Calculated properties

Q: What does Boltzmann equation in the hybrid HSE06 give for MgNiGe2O6 in #15?
A: The relative weight of the Wigner coherence term in κ_lat at 300 K (BTE with the HSE06 hybrid functional) is 3.74 % and the mode-averaged relative phonon linewidth ⟨Γ/ω⟩ (HSE06 + BTE, 300 K) is 1.30 %.

Q: What does Boltzmann equation in the hybrid HSE06 give for Y6WO12 in R-3?
A: The relative weight of the Wigner coherence term in κ_lat at 300 K (BTE with the HSE06 hybrid functional) is 13.54 %, the κL anisotropy (max/min) at 300 K from the HSE06 phonon BTE is 1.31, the HSE06-BTE phonon thermal conductivity at 300 K, minimised over all directions is 3.69 W/mK, the mean relative phonon linewidth at 300 K (HSE06) is 2.6 % and the direction-averaged lattice thermal conductivity κ_lat at 300 K from the HSE06 phonon BTE is 4.08 W/mK.

Q: What does Boltzmann equation in the hybrid HSE06 give for Ag3SnAs7 in P21/m?
A: The relative weight of the Wigner coherence term in κ_lat at 300 K (BTE with the HSE06 hybrid functional) is 6.82 %, the HSE06 anisotropy ratio (max/min) of the lattice thermal conductivity at 300 K is 1.26, the κL along the lowest-κL direction (HSE06, 300 K) is 2.00 W/mK, the mean relative phonon linewidth at 300 K (HSE06) is 2.3 % and the direction-averaged lattice thermal conductivity κ_lat at 300 K from the HSE06 phonon BTE is 2.26 W/mK.

Task: estimate the Boltzmann equation in the hybrid HSE06 result for YAlTeO6 in #163.
Answer: relative weight of the Wigner coherence term in κ_lat at 300 K (BTE with the HSE06 hybrid functional) 2.66 %, κL anisotropy (max/min) at 300 K from the HSE06 phonon BTE 1.31, κL along the lowest-κL direction (HSE06, 300 K) 9.67 W/mK, mode-averaged relative phonon linewidth ⟨Γ/ω⟩ (HSE06 + BTE, 300 K) 0.90 % and direction-averaged lattice thermal conductivity κ_lat at 300 K from the HSE06 phonon BTE 11.69 W/mK

Task: estimate the Boltzmann equation in the hybrid HSE06 result for Nd3GaO6 in #36.
Answer: relative weight of the Wigner coherence term in κ_lat at 300 K (BTE with the HSE06 hybrid functional) 9.18 %, κL anisotropy (max/min) at 300 K from the HSE06 phonon BTE 1.65, HSE06-BTE phonon thermal conductivity at 300 K, minimised over all directions 3.05 W/mK, mean relative phonon linewidth at 300 K (HSE06) 2.3 % and average lattice thermal conductivity at 300 K (HSE06) 3.94 W/mK

Q: What does Boltzmann equation in the hybrid HSE06 give for Ca2InTaO6 in R3?
A: The relative weight of the Wigner coherence term in κ_lat at 300 K (BTE with the HSE06 hybrid functional) is 6.23 %, the κL anisotropy (max/min) at 300 K from the HSE06 phonon BTE is 1.22, the HSE06-BTE phonon thermal conductivity at 300 K, minimised over all directions is 5.46 W/mK, the mode-averaged relative phonon linewidth ⟨Γ/ω⟩ (HSE06 + BTE, 300 K) is 2.38 % and the average lattice thermal conductivity at 300 K (HSE06) is 6.26 W/mK.

Task: estimate the Boltzmann equation in the hybrid HSE06 result for HgGa4As4S in #160.
Answer: relative weight of the Wigner coherence term in κ_lat at 300 K (BTE with the HSE06 hybrid functional) 2.00 %, κL anisotropy (max/min) at 300 K from the HSE06 phonon BTE 5.26, HSE06-BTE phonon thermal conductivity at 300 K, minimised over all directions 1.74 W/mK, mode-averaged relative phonon linewidth ⟨Γ/ω⟩ (HSE06 + BTE, 300 K) 1.20 % and average lattice thermal conductivity at 300 K (HSE06) 6.69 W/mK

Q: What does Boltzmann equation in the hybrid HSE06 give for Sr4SnN4 in #2?
A: The relative weight of the Wigner coherence term in κ_lat at 300 K (BTE with the HSE06 hybrid functional) is 13.65 %, the κL anisotropy (max/min) at 300 K from the HSE06 phonon BTE is 1.28, the κL along the lowest-κL direction (HSE06, 300 K) is 2.39 W/mK, the mode-averaged relative phonon linewidth ⟨Γ/ω⟩ (HSE06 + BTE, 300 K) is 2.95 % and the direction-averaged lattice thermal conductivity κ_lat at 300 K from the HSE06 phonon BTE is 2.64 W/mK.

Q: What does Boltzmann equation in the hybrid HSE06 give for K2GeSe3 in P-1?
A: The relative weight of the Wigner coherence term in κ_lat at 300 K (BTE with the HSE06 hybrid functional) is 32.48 %, the κL anisotropy (max/min) at 300 K from the HSE06 phonon BTE is 1.57, the HSE06-BTE phonon thermal conductivity at 300 K, minimised over all directions is 0.32 W/mK, the mode-averaged relative phonon linewidth ⟨Γ/ω⟩ (HSE06 + BTE, 300 K) is 7.71 % and the average lattice thermal conductivity at 300 K (HSE06) is 0.414 W/mK.

Task: estimate the Boltzmann equation in the hybrid HSE06 result for Sc2SiS in Cmcm.
Answer: relative weight of the Wigner coherence term in κ_lat at 300 K (BTE with the HSE06 hybrid functional) 1.04 % and mode-averaged relative phonon linewidth ⟨Γ/ω⟩ (HSE06 + BTE, 300 K) 0.60 %

Task: estimate the Boltzmann equation in the hybrid HSE06 result for dolomite-type SrSn(BO3)2 in R-3.
Answer: relative weight of the Wigner coherence term in κ_lat at 300 K (BTE with the HSE06 hybrid functional) 2.81 %, κL anisotropy (max/min) at 300 K from the HSE06 phonon BTE 1.66, κL along the lowest-κL direction (HSE06, 300 K) 5.39 W/mK, mode-averaged relative phonon linewidth ⟨Γ/ω⟩ (HSE06 + BTE, 300 K) 1.39 % and direction-averaged lattice thermal conductivity κ_lat at 300 K from the HSE06 phonon BTE 7.75 W/mK

Q: What does Boltzmann equation in the hybrid HSE06 give for Zn3BeS4 in #160?
A: The relative weight of the Wigner coherence term in κ_lat at 300 K (BTE with the HSE06 hybrid functional) is 1.70 %, the κL anisotropy (max/min) at 300 K from the HSE06 phonon BTE is 1.10, the κL along the lowest-κL direction (HSE06, 300 K) is 15.9 W/mK, the mode-averaged relative phonon linewidth ⟨Γ/ω⟩ (HSE06 + BTE, 300 K) is 1.27 % and the direction-averaged lattice thermal conductivity κ_lat at 300 K from the HSE06 phonon BTE is 16.91 W/mK.